Simulation summary

Formula  Symmetry  System  Method  Mean atomic volume [Å3/atom]
Ga4C  P-43m  under 4 GPa pressure  DFT (LDA)  14.4